Calculated properties

crystal  symmetry  system  functional  remark  result
h-BN  P63/mmc  C on B's site next to interstitial H, at the measured lattice, charge +1, spin 1/2, about C3v symmetry  DFT-HSE06  this charge is never the stable one  summed spin population Σρ(B) 0.01 electrons; summed spin population Σρ(C) 0.05 electrons; summed spin population Σρ(H) 0.17 electrons; summed spin population Σρ(N) 0.77 electrons
C  Fd-3m  nearest-neighbor B_{C}–S_{C} pair, charge 0, spin 1/2, about Cs symmetry  r2SCAN on HSE06 geometries  -  summed spin population Σρ(B) 0.00 electrons; summed spin population Σρ(C) 0.66 electrons; summed spin population Σρ(S) 0.33 electrons
MgO  -  nearest-neighbor B_{Mg}–V_{O} pair, charge +2, spin 1/2, about Cs symmetry  r2SCAN on HSE06 geometries  -  summed spin population Σρ(B) 0.02 electrons; summed spin population Σρ(Mg) 0.72 electrons; summed spin population Σρ(O) 0.26 electrons
3C-SiC  -  nearest-neighbor B_{Si}–C_{Si} pair, 3C polytype, charge 0, spin 1/2, about Cs symmetry  DFT-HSE06  -  summed spin population Σρ(B) 0.03 electrons; summed spin population Σρ(C) 0.92 electrons; summed spin population Σρ(Si) 0.06 electrons
GaN  -  nearest-neighbor B_{Ga}–Fe_{Ga} pair, charge +1, spin 3, about C1 symmetry  r2SCAN on HSE06 geometries  a state with opposed spins is lower; not HSE06's ground state  summed spin population Σρ(B) 0.01 electrons; summed spin population Σρ(Fe) 4.00 electrons; summed spin population Σρ(Ga) 0.09 electrons; summed spin population Σρ(N) 1.89 electrons